Simulation summary

HSE06+D3(BJ) gives NbW3Se6Te2 [No. 187] (uniaxial strain ε = +1.6% along [1-100]) a calculated band gap of 0.00 eV. vdW-DF2 gives Zr3O [No. 167] (+3% biaxial strain in (11-20), no Poisson relaxation) a calculated band gap of 0.00 eV. LDA gives CaMgGe [No. 189] (uniaxial strain ε = +2.4% along [0001]) a calculated band gap of 0.00 eV. PBEsol+DMFT predicts that TiCo6Al5 [No. 65] has a calculated band gap of 0.00 eV.